Simulation summary

Y3Co3As4 (I-43d); PBE; magnetization M 0.2 μ_B/atom